First-principles data

The reaction O-SiH3* + O3 → O-SiH2(OOOH)* (oxidant's insertion; following O-H* + SiH3(NiPr2) → O-SiH3* + HNiPr2; the grafted Si is bonded to one O of the surface) on OH-terminated α-cristobalite SiO₂(101), 4.9 single SiOH/nm² (1.63 nm² surface cell) was studied in transition-state theory on rev-vdW-DF2//r²SCAN+rVV10 (remark: not checked against measurements; one determinant describes ozone poorly), where its log10 k (s⁻¹) for barrier crossing from the adsorbed state, 300 °C equals 9.9 and its log10 k (s⁻¹) for barrier crossing from the adsorbed state, 400 °C equals 10.2.